Formula; Case; Theory; Remark; Result
one F atom on free-standing monolayer H-phase MoS2 with the closest cross-face pair of S vacancies; -; HSE06-D3(BJ) on r2SCAN+rVV10 geometries; "r2SCAN+rVV10 missed the one such barrier measured; bonds of the sheet break open; partly strain, at r2SCAN+rVV10's lattice constant"; "saddle-point energy for passage through the sheet relative to the isolated atom -2.87 eV; energy relative to ½ F2 at the transition state for passing through -2.11 eV; TS energy for passing through the layer relative to the pristine-layer adatom -1.74 eV"
the reaction Ru(acac)2(CO)2* → Ru(acac)2(CO)* + CO* on Al-terminated RuAl(100) precovered with 1.9 CH3CH(CH2)CH3 per nm²; 1.61 nm² cell, acac: acetylacetonate; harmonic transition-state theory on rev-vdW-DF2; "this method missed its lab check on clean surfaces' barriers; may be too fast, as any rise to the separated fragments isn't counted"; "log10 of the forward rate constant in s⁻¹ at 200 °C 1.9; log10 of the forward rate constant in s⁻¹ at 300 °C 3.6; log10 of the forward rate constant in s⁻¹ at 400 °C 4.8; log10(reaction probability per collision from the gas) at 300 °C, site blocking by the layer ignored 0.0"